DFT results

β-KBiSe2; r²SCAN+rVV10; shear elastic modulus 23 GPa; Young's modulus of elasticity 57 GPa
trigonal LiGaGe2Si5As2 in No. 156; r²SCAN+rVV10; shear elastic modulus 37 GPa; Young's modulus of elasticity 94 GPa
rhombohedral Y4N3 in No. 166; r2SCAN; shear elastic modulus 64 GPa; Young's modulus of elasticity 161 GPa
Ta6V3O11 in P-3m1; r²SCAN+U; shear elastic modulus 131 GPa; Young's modulus of elasticity 327 GPa
monoclinic LaTi(BO3)2 in No. 11; r²SCAN+U; shear elastic modulus 28 GPa; Young's modulus of elasticity 79 GPa
sulvanite Cu3VS4 in No. 215; r²SCAN+rVV10; shear elastic modulus 29 GPa; Young's modulus of elasticity 72 GPa
Ac2MgCd3Al4 in C222; PBEsol; shear elastic modulus 42 GPa; Young's modulus of elasticity 104 GPa
hexagonal Ni3ZnGe2 in No. 191; PBEsol; shear elastic modulus 72 GPa; Young's modulus of elasticity 186 GPa
cubic Ra2YBiO6 in No. 225; r2SCAN; shear elastic modulus 76 GPa; Young's modulus of elasticity 191 GPa
AcGe3 in R-3m; r2SCAN; shear elastic modulus 30 GPa; Young's modulus of elasticity 78 GPa
tetragonal Si3C2S2 in No. 115; r²SCAN+D4; shear elastic modulus 48 GPa; Young's modulus of elasticity 115 GPa
CuAl2S4 in Fd-3m; r2SCAN; shear elastic modulus 35 GPa; Young's modulus of elasticity 94 GPa